First-principles data

Compound	Symmetry	Case	Method	Result
Bi₂AsTe	R3̄m	-	DFT-r2SCAN	DOS near EF (about ±0.4 eV) 0.533 states/eV per atom
Mg2Sc2Au2AgZn	P-4m2	neutral Ag-on-Au antisite (site 2 of 2), 32-atom cell, from the pure elements	r2SCAN+D3(BJ)	E_form 1.14 eV
Sc₃IrGa₃	C2/m	point defect Al_Ga (next to 1 Ga and 3 Ir), 1 of 18 replaced	DFT-PBEsol	DOS near EF (about ±0.4 eV) 0.708 states/eV per atom
AuCu6Sn5	Pm	Ge substituting for Sn (site 4 of 5), 1 in 10	DFT-r2SCAN	substitution energy 0.38 eV